With r2SCAN+rVV10, we obtain for SrAl2F8 [Cmmm] a mass density of 3.21 g/cm^3, an energy above the convex hull of competing phases of 54 meV per atom and a cohesive energy of 5.48 eV atom⁻¹. Calculations on the iron vanadium oxide Fe<sub>2</sub>VO<sub>5</sub> [C2/c] with r2SCAN+U yield a mass density of 4.90 g/cm^3 and an energy above the convex hull of competing phases of 30 meV per atom.